We ran mBEEF on Sc₅CuSe₆S₂ (No. 160) (remark: doubtful: it includes the strain energy of another functional's geometry) and found that its mixing energy relative to Sc₅CuS₈ and Sc₅CuSe₈ in the F-43m structure is 5.211 meV/atom.